Computed values

ScInGaAlN4 (Pm) by rSCAN -> energy of mixing from ScIn2AlN4 and ScGa2AlN4 in the Pm structure 38.79 meV/atom